Calculated properties

Task: estimate the r²SCAN result for Li4SbS4 (Cmcm).
Answer: nearest neighbours (Li–S) 2.36 Å and nearest neighbours (Sb–S) 2.42 Å

Q: What does r²SCAN+rVV10 give for CoTaTe3 (P2_1/m)?
A: The nearest neighbours (Co–Te) is 2.56 Å and the nearest neighbours (Ta–Te) is 2.73 Å.

Task: estimate the r²SCAN+rVV10 result for gallium triiodide (P2_1/c).
Answer: nearest neighbours (Ga–I) 2.49 Å

Task: estimate the r²SCAN result for Ag2AuZn6 (C2/m).
Answer: nearest neighbours (Ag–Zn) 2.63 Å and nearest neighbours (Au–Zn) 2.63 Å

Task: estimate the r²SCAN result for VFePt6 (P4/mmm).
Answer: nearest neighbours (Fe–Pt) 2.75 Å, nearest neighbours (Pt–Pt) 2.75 Å and nearest neighbours (V–Pt) 2.75 Å

Q: What does r²SCAN give for CaV3Sb4 (Fmmm)?
A: The nearest neighbours (V–Sb) is 2.73 Å and the nearest neighbours (Ca–Sb) is 3.16 Å.

Task: estimate the r²SCAN result for KEr2Cu3Se5 (Cmcm).
Answer: nearest neighbours (Cu–Se) 2.41 Å, nearest neighbours (Er–Se) 2.76 Å and nearest neighbours (K–Se) 3.35 Å

Q: What does r²SCAN give for RbKIrF6 (P312)?
A: The nearest neighbours (Ir–F) is 1.95 Å, the nearest neighbours (K–F) is 2.61 Å and the nearest neighbours (Rb–F) is 2.84 Å.

Task: estimate the r²SCAN result for Sc3Al5 (Cmcm).
Answer: nearest neighbours (Al–Al) 2.69 Å and nearest neighbours (Sc–Al) 2.81 Å

Task: estimate the r²SCAN result for Ca2RhZn3Ge4 (P-4m2).
Answer: nearest neighbours (Zn–Ge) 2.45 Å, nearest neighbours (Rh–Ge) 2.51 Å and nearest neighbours (Ca–Ge) 3.20 Å

Task: estimate the r²SCAN+U result for CsNpVI6 (P312).
Answer: nearest neighbours (V–I) 2.91 Å, nearest neighbours (Np–I) 3.13 Å and nearest neighbours (Cs–I) 3.87 Å

Task: estimate the r²SCAN+rVV10 result for C12H16N2O4 (P-1).
Answer: nearest neighbours (H–N) 1.01 Å, nearest neighbours (C–H) 1.08 Å, nearest neighbours (C–O) 1.22 Å, nearest neighbours (O–N) 1.23 Å, nearest neighbours (C–N) 1.33 Å and nearest neighbours (C–C) 1.36 Å

Q: What does r²SCAN give for Sr2Au7Zn (P-4m2)?
A: The nearest neighbours (Au–Au) is 2.68 Å, the nearest neighbours (Au–Zn) is 2.74 Å and the nearest neighbours (Sr–Au) is 3.21 Å.

Q: What does r²SCAN give for TiNb2Ir3 (Cmmm)?
A: The nearest neighbours (Ti–Ir) is 2.66 Å and the nearest neighbours (Nb–Ir) is 2.70 Å.

Task: estimate the r²SCAN result for La5Mg4Al4 (I4/m).
Answer: nearest neighbours (Mg–Al) 2.86 Å and nearest neighbours (La–Al) 3.29 Å

Task: estimate the r²SCAN+U+rVV10 result for Tl2CaFeCl6 (P21/c).
Answer: nearest neighbours (Fe–Cl) 2.45 Å, nearest neighbours (Ca–Cl) 2.68 Å and nearest neighbours (Tl–Cl) 3.20 Å

Q: What does r²SCAN+rVV10 give for CsBeCl3 (C2/m)?
A: The nearest neighbours (Be–Cl) is 1.98 Å and the nearest neighbours (Cs–Cl) is 3.50 Å.

Q: What does r²SCAN give for TaPt8Al2 (C2/m)?
A: The nearest neighbours (Pt–Al) is 2.55 Å and the nearest neighbours (Ta–Pt) is 2.69 Å.

Q: What does r²SCAN give for LiGd(CO3)2 (C2/c)?
A: The nearest neighbours (C–O) is 1.27 Å, the nearest neighbours (Li–O) is 1.85 Å and the nearest neighbours (Gd–O) is 2.40 Å.

Q: What does r²SCAN give for neodymium hexaboride (Pm-3m)?
A: The nearest neighbours (B–B) is 1.65 Å and the nearest neighbours (Nd–B) is 3.03 Å.

Q: What does r²SCAN+rVV10 give for SbPoCl (P6_3mc)?
A: The nearest neighbours (Sb–Cl) is 2.99 Å and the nearest neighbours (Sb–Po) is 3.02 Å.

Task: estimate the r²SCAN result for KTl2PuF6 (C2/m).
Answer: nearest neighbours (Pu–F) 2.26 Å, nearest neighbours (K–F) 2.60 Å and nearest neighbours (Tl–F) 2.72 Å

Task: estimate the r²SCAN+rVV10 result for LiMnP2S6 (C2/c).
Answer: nearest neighbours (P–S) 1.99 Å, nearest neighbours (Mn–S) 2.39 Å and nearest neighbours (Li–S) 2.61 Å

Q: What does r²SCAN+rVV10 give for C8H6ClNO3 (P4_3)?
A: The nearest neighbours (H–O) is 0.98 Å, the nearest neighbours (C–H) is 1.08 Å, the nearest neighbours (C–N) is 1.15 Å, the nearest neighbours (C–O) is 1.21 Å, the nearest neighbours (C–C) is 1.33 Å and the nearest neighbours (C–Cl) is 1.81 Å.